rhombohedral Bi₂Sn₃Te₆ (R3̄m, rhombohedral) by r2SCAN+rVV10 → volumetric mass density 7.00 g/cm3, ΔE vs. competing phases 3 meV/atom, cohesive energy of the solid 3.05 eV/atom
monoclinic ZrVO₄ (P2/c, monoclinic) by r2SCAN+U → volumetric mass density 5.48 g/cm3, ΔE vs. competing phases 5 meV/atom
orthorhombic NH₄Cu(HSeO₃)₂Cl (Pnma, orthorhombic) by r2SCAN+U → volumetric mass density 3.14 g/cm3, ΔE vs. competing phases 45 meV/atom
hexagonal Sc₃IrAl₃Si₂ (P6̄2m, hexagonal) by PBEsol → volumetric mass density 5.11 g/cm3, ΔE vs. competing phases -42 meV/atom, N(EF) 0.30 per eV per atom
rhombohedral Ra₃Sc₄O₉ (R3̄m, rhombohedral) by r2SCAN → volumetric mass density 7.00 g/cm3, ΔE vs. competing phases -22 meV/atom, cohesive energy of the solid 6.32 eV/atom
monoclinic C₁₄Cl₂F₈ (P2₁/c, monoclinic) by r2SCAN+D4 → volumetric mass density 2.20 g/cm3, ΔE vs. competing phases 296 meV/atom
tetragonal Ta₃Pt₄ (I4/mmm, tetragonal) by r2SCAN → volumetric mass density 19.08 g/cm3, ΔE vs. competing phases 9 meV/atom, cohesive energy of the solid 7.35 eV/atom, N(EF) 0.41 per eV per atom
hexagonal Ba₃MgIr₂O₉ (P6₃/mmc, hexagonal) by r2SCAN → volumetric mass density 7.86 g/cm3, ΔE vs. competing phases 6 meV/atom, cohesive energy of the solid 5.32 eV/atom, N(EF) 0.18 per eV per atom
GdNbRu2 (P4/mmm) by r2SCAN → volumetric mass density 10.51 g/cm3, ΔE vs. competing phases -6 meV/atom, cohesive energy of the solid 6.07 eV/atom, N(EF) 0.42 per eV per atom
Sc3SbTe2 (P-3m1) by r2SCAN+rVV10 → volumetric mass density 5.62 g/cm3, ΔE vs. competing phases 51 meV/atom, cohesive energy of the solid 4.67 eV/atom, N(EF) 0.60 per eV per atom
AgInTe2 (I-42d) by r2SCAN+rVV10 → volumetric mass density 5.93 g/cm3, ΔE vs. competing phases -20 meV/atom, cohesive energy of the solid 3.03 eV/atom [measured: density = 6.12 g/cm³ (chalcopyrite, X-ray), cohesive energy = 2.68 eV per atom (mass spectrometry)]
tetragonal TiV₂O₆ (P4₂/mnm, tetragonal) by r2SCAN+U → volumetric mass density 4.52 g/cm3, ΔE vs. competing phases 15 meV/atom
orthorhombic Sr₂RhO₃ (Immm, orthorhombic) by r2SCAN → volumetric mass density 6.02 g/cm3, ΔE vs. competing phases 14 meV/atom, cohesive energy of the solid 5.20 eV/atom
W4Mo (I4/m) by r2SCAN → volumetric mass density 17.41 g/cm3, ΔE vs. competing phases 3 meV/atom, cohesive energy of the solid 7.50 eV/atom, N(EF) 0.41 per eV per atom
tetragonal NiTeO₄ (I4₁md, tetragonal) by r2SCAN+U → volumetric mass density 6.33 g/cm3, ΔE vs. competing phases 35 meV/atom
rhombohedral Fe₃Co₃Si₂ (R3m, rhombohedral) by r2SCAN → volumetric mass density 7.66 g/cm3, ΔE vs. competing phases -2 meV/atom, cohesive energy of the solid 5.07 eV/atom, N(EF) 0.18 per eV per atom